| Crystal | Space group | Case | Functional | Remark | Result |
|---|---|---|---|---|---|
| wurtzite AlN | - | Zr<sub>Al</sub>-O<sub>N</sub>, ground-state structure at each charge state q | DD-r2SCAN | not checked against measurements | relaxation volume of the defect with charge +1, electron chemical potential at the VBM 8.2 Å^3; Ω<sub>rel</sub> for q = +1 with E<sub>F</sub> at the conduction-band minimum 15.2 Å^3; change in formation energy per unit tensile biaxial strain in the (001) plane for charge state +1 with the Fermi level at the valence band maximum -167 meV/%; rate of change of the formation energy with uniaxial-stress tensile strain along [100], q = +1, Fermi energy at the valence band edge, lowest value over orientations -65 meV/%; upper limit over orientations of the formation energy vs. tensile strain slope, uniaxial stress along [100], charge +1, Fermi energy at the valence band edge -48 meV/% |
| InGaZnO<sub>4</sub> | P2/m | W<sub>In</sub>-Hf<sub>In</sub>, ordered cations, on the In site with 6 O neighbours (mean 2.19 Å) and the In site with 6 O neighbours (mean 2.19 Å), spin 1 μB at q = +3 and 2 μB at q = +2, metastable configuration at q = +2 | HISS | the pair isn't bound at some charges | mass-weighted lattice relaxation ΔQ between the +3 and +2 charge states 2.10 amu^½ Å; largest atom displacement on changing charge state, +3/+2 0.14 Å |
| Cl-terminated Si(001)-(2×1) under +3.0% in-plane strain | - | reaction C (second layer) + Si (top layer) → C (top layer) + Si (second layer) (direct exchange between the top two layers; the two bonded atoms swap places directly, with no adatom or vacancy to help), A = 2.51 nm² per surface cell | RPBE//r2SCAN+rVV10 | not checked against measurements | backward barrier, largest climb from a minimum to a saddle 1.50 eV |
| a free-standing (100) film of 8 cation layers cut from tetragonal (P42/nmc) Hf0.5Zr0.5O2 | - | indexed on a 3.6 × 3.6 × 5.2 Å cell, Hf and Zr in alternate planes, with 3 × (O added as a peroxide) on each face per 37 Å² cell | r2SCAN+rVV10 | not checked against measurements; it may have no barrier to the lower form; only metastable | interlayer spacing between cation layers 7 and 8 (numbered from the surface with the higher vacuum level) 1.739 Å |
| transfer of one iodine atom from SiH<sub>2</sub>I<sub>2</sub>* to the surface, leaving SiH<sub>2</sub>I*, on Co/Si-terminated CoSi(100) with Si preadsorbed at an areal density of 13.7 nm⁻² | - | in-plane cell area 1.17 nm² | optB88-vdW//rev-vdW-DF2 | not checked against measurements | reaction energy at infinite separation of the adsorbed species -1.25 eV |
| a bilayer of boron phosphide on MoSSe (Se-Mo-S from the bottom) in AbA Ca stacking | - | sites lettered from the bottom, anions in capitals, strained to a common lattice | HSE06-D3(BJ) on r2SCAN+rVV10 geometries | not checked against measurements; sensitive to the layer spacing, which this method didn't relax | ΔE relative to AbA Bc stacking 48.33 meV per unit cell |
| β-Si3N4(0001) with 6.0 NH2 and 6.0 NH per nm² | - | reaction N-H* + N-Sn(NMe2)3* → (N)2Sn(NMe2)2* + HNMe2 (later ligand exchange; following N-H* + Sn(NMe2)4 → N-Sn(NMe2)3* + HNMe2; the grafted Sn is bonded to one NH of the surface), 1.50 nm² cell | r2SCAN+rVV10 | may be largely strain | equilibrium length of the product's newly created Sn-N bond 2.05 Å |
| tetragonal (P42/nmc) HfO2 with Sc on 3.12% of the cation sites and H on 1.56% of the anion sites | - | stress-free, one quasi-random Hf31ScO63H cell | r2SCAN | the same calculation in r2SCAN+rVV10 missed its lab check | total energy difference with respect to the polar Pca2_1 polymorph 79.6 meV per formula unit |
| amorphous La2Si2O7 | - | reaction Si-O + HF → Si-F + H-O of one molecule with one Si-O bond, at one 1.64 Å bond picked for a low product, with the attacked Si bonded to 4 O, and the leaving O to 1 Si and 2 La at angles of 96° and 108° to the bond | rev-vdW-DF2 on r2SCAN+rVV10 geometries | barely checked against measurements; a learned potential made the glass; other bonds change too; probably about 0.2 eV too low, to judge by coupled cluster on molecules; the search is unsure in glasses with a metal; the highest of 2 saddles; includes the molecule's move from another atom, where it may react more easily; a higher saddle may lie on the way | E<sub>a</sub> (from the molecule's lowest state next to the bond) 0.95 eV |
| hydroxylated α-Al<sub>2</sub>O<sub>3</sub>(0001) (15.3 bridging OH/nm²) | - | surface O atom (bonded to 2 Al, and to Al of the adsorbate; accepting an H bond from O; level with the adsorbate-free surface's top heavy atom) beside the adsorbed product of the step O-AlMe(OiPr)* + H2O2 → O-Al(OMe)(OiPr)* + H2O (earlier: AlMe2(OiPr) monomer binds at O-H and loses Me as CH4), surface coverage 0.73 nm⁻² | r2SCAN on r2SCAN+rVV10 geometries | the product may have lower forms | Bader charge on O in the ground state -1.64 e; Bader charge of O with the core hole (hole charge included) -0.92 e |
| gas-phase abstraction Ti(N(CH3)2)2Cl2 + SiH3 → Ti(N(CH3)2)2Cl + SiH3Cl | - | - | transition-state theory with Eckart tunneling on PW6B95-D3(BJ)//ωB97X-D3(BJ) | not checked against measurements; overstated, as the saddle lies below the reactants | log10 rate constant (cm3 molecule-1 s-1, 100 °C, high-P limit) -14.0; log10 rate constant (cm3 molecule-1 s-1, 200 °C, high-P limit) -14.1; log10 rate constant (cm3 molecule-1 s-1, 300 °C, high-P limit) -14.2; log10 rate constant (cm3 molecule-1 s-1, 400 °C, high-P limit) -14.2 |
| combined attack of HF and H<sub>3</sub>O⁺ on a SiH<sub>2</sub>(GeH<sub>3</sub>)-OH cluster representing SiGe with Si–O bond rupture in aqueous medium | - | 3 additional explicit water molecules, 1 M preassociated etchant, associative pathway | r2SCAN-D4/SMD//B3LYP-D4 | this method missed its lab check; the change with temperature is unreliable | log10 of the Eyring rate constant per bond (s⁻¹) at 80 °C and 1 M preassociated etchant 4.6 |